Q: What does LDA give for the CSTi2 MAX phase(11-20) surface (7.9 Å film)?
A: The density of states N(E) averaged over approximately E_F ± 0.2 eV is 0.496 states/eV per atom.

Task: estimate the LDA result for V_Ge[0] (site 4 of 5) in Ge7Si in Amm2, orthorhombic (32-atom cell, Si-rich) (remark: doubtful: it includes the strain energy of another functional's geometry).
Answer: formation enthalpy 2.89 eV

Q: What does PBE give for the AlGaN2(010) surface in Cm, monoclinic (4.8 Å film)?
A: The theoretical bandgap is 1.56 eV.

Q: What does PW91 give for Sc_i[0] in rock-salt PSc in Fm-3m, cubic (32-atom cell)?
A: The density of states N(E) averaged over approximately E_F ± 0.4 eV is 0.225 states/eV per atom.

Q: What does GFN1-xTB (tight binding) give for CGe3Si in Cm, monoclinic?
A: The atomic volume is 18.8 Å³ per atom.

Q: What does PBE give for the L12 Co3Nb(111) surface in Pm-3m, cubic (8.3 Å film)?
A: The work function φ is 4.83 eV.

Task: estimate the PBE result for the C2SiZr(11-20) surface in P63mc, hexagonal (8.2 Å film).
Answer: ionisation energy 3.65 eV

Q: What does MACE-MPA-0 (machine-learned potential) give for S2Se2TeZn5 in Imm2, orthorhombic?
A: The enthalpy of formation is -0.68 eV atom⁻¹.

Q: What does r²SCAN+D3(BJ) give for BiSbSeTe2 in R3m, rhombohedral?
A: The theoretical smallest direct gap is 0.350 eV.

Task: estimate the r2SCAN result for V_Cd[0] in CdZn5 in P-6m2, hexagonal (24-atom cell).
Answer: density of states N(E) averaged over approximately E_F ± 0.4 eV 0.255 states/eV per atom

Task: estimate the RPBE+U result for CdMnS2 in R3m.
Answer: largest atomic spin magnetic moment 4.542 μB

Task: estimate the r2SCAN result for a two-dimensional structure of BrGe2P.
Answer: electron affinity χ 4.18 eV

Q: What does PBE give for Pb substituting for In (site 2 of 2) in InGaAlN3 in Cm (1 in 4)?
A: The a-axis length is 17.21 Å, the lattice constant b is 3.303 Å, the lattice parameter c is 5.805 Å, the average bond length at the dopant site (4 nearest neighbors) is 2.235 Å and the relative variation of the volume per atom is 2.041 %.

Task: estimate the HSE06+D3(BJ) result for Sn_P (site 1 of 3) in Al3AsGa3P5 in Pmm2, orthorhombic (1 in 10) (remark: doubtful).
Answer: cell spin magnetic moment 0.500 μB and largest atomic spin magnetic moment 0.163 μB

Task: estimate the r2SCAN result for Te_i[0] in Bi2O2Te in I4/mmm, tetragonal (25-atom cell).
Answer: density of states N(E) averaged over approximately E_F ± 0.4 eV 0.028 states/eV per atom

Task: estimate the PBE+D3(BJ) result for Pb_Bi in BiSb3SeTe5 in Cm, monoclinic (1 in 4).
Answer: theoretical energy separation between the highest filled and lowest empty states 0.000 eV